When the (111) surface of calcium tetraboride (CaB$_4$) (P4/mbm) is calculated with r2SCAN+rVV10, the specific surface energy is 2.14 J/m^2. We ran r2SCAN on Pd$_{13}$B$_2$ (10$\bar{1}$) (P$\bar{1}$) and found that its specific surface energy is 1.71 J/m^2. When the (101) surface of ThFeIr2 (P4/mmm) is calculated with r2SCAN, the specific surface energy is 1.14 J/m^2. We ran r2SCAN+rVV10 on the (101) surface of Ti2V2C3 (C2/m) and found that its specific surface energy is 2.59 J/m^2. We ran r2SCAN on the (010) surface of HoTlIn (Cmmm) and found that its specific surface energy is 0.84 J/m^2. When the (102) surface of NbNi3 (Pmmn) (no spin) is calculated with r2SCAN+rVV10, the specific surface energy is 2.90 J/m^2. When Lu$_2$ScNi$_9$ (0001) (R3m) is calculated with r2SCAN, the specific surface energy is 2.08 J/m^2. We ran r2SCAN+U+rVV10 on PdV$_2$O$_6$ (100) (P4$_2$/mnm) and found that its specific surface energy is 0.91 J/m^2. When AgSnTe$_2$ (10$\bar{1}$7) (R$\bar{3}$m) is calculated with r2SCAN+rVV10, the specific surface energy is 0.51 J/m^2. When Ba$_3$SeO$_6$ (11$\bar{2}$0) (R$\bar{3}$) is calculated with r2SCAN+rVV10, the specific surface energy is 0.81 J/m^2. When Cu$_8$In$_7$CrSe$_8$S$_8$ (041) (C2) is calculated with r2SCAN, the specific surface energy is 0.51 J/m^2. When the (101) surface of Pd7In5 (C2/m) is calculated with r2SCAN, the specific surface energy is 0.84 J/m^2. When Co$_2$TiGa (110) (Fm$\bar{3}$m) is calculated with r2SCAN, the specific surface energy is 2.30 J/m^2. When Ti$_4$Ta$_2$Nb$_5$ (102) (P$\bar{1}$) is calculated with r2SCAN, the specific surface energy is 2.14 J/m^2. We ran r2SCAN on RhPtBe$_2$ (110) (Fm$\bar{3}$m) and found that its specific surface energy is 2.50 J/m^2. We ran LDA on Ca$_3$Ga$_3$N$_5$ (100) (P$\bar{1}$) and found that its specific surface energy is 1.26 J/m^2. We ran r2SCAN on orthorhombic gadolinium orthoferrite (001) and found that its specific surface energy is 1.37 J/m^2. When the (2-1-12) surface of Ba6Pt2Zn (P-31m) is calculated with r2SCAN, the specific surface energy is 0.39 J/m^2. When Ag$_{16}$GaB$_{15}$Se$_{32}$ (110) (I$\bar{4}$) is calculated with r2SCAN, the specific surface energy is 0.19 J/m^2. We ran r2SCAN on Ba$_{15}$CdO$_4$F$_{24}$ (201) (Cm) and found that its specific surface energy is 0.38 J/m^2. When DyMn$_2$Si$_2$ (104) (I4/mmm) is calculated with r2SCAN, the specific surface energy is 1.72 J/m^2. When TaBeB (11$\bar{2}$2) (P$\bar{6}$m2) is calculated with r2SCAN, the specific surface energy is 3.78 J/m^2. We ran r2SCAN on ZrZn$_2$Ga (113) (P4/mmm) and found that its specific surface energy is 1.70 J/m^2. We ran PBEsol on Hf$_2$CuSi$_4$ (170) (Cmcm) and found that its specific surface energy is 1.94 J/m^2.